{"compound": "Si(100)-(2×1):H with one H per dimer atom", "system": "etch step (*O)2(*SiH)SiF + HF(g) → (*O)(*SiH)SiF2 + *OH (HF breaking the Si-O back bond; O inserted in two of its back bonds), 1.18 nm² slab model", "method": "HSE06-D3(BJ)//r²SCAN+rVV10 with a CCSD(T) cluster correction", "remark": "not checked against measurements", "adsorption energy before reaction (negative if bound) [eV]": -0.32, "reaction energy (from the separated reactants to the product) [eV]": -0.41}
{"compound": "α-quartz SiO2(0001) with 9.7 geminal silanols per nm²", "system": "etch step (*O)2Si(OH)2 + HI(g) → (*O)2SiI(OH) + H2O(g) (HI replacing OH), 1.44 nm² cell", "method": "HSE06-D3(BJ)//r²SCAN+rVV10", "remark": "not checked against measurements", "adsorption energy before reaction (negative if bound) [eV]": -0.28, "reaction energy (from the separated reactants to the separated products) [eV]": 0.56, "reaction energy (from the separated reactants to the adsorbed products, before desorption) [eV]": 0.02, "desorption energy of the gaseous product [eV]": 0.54}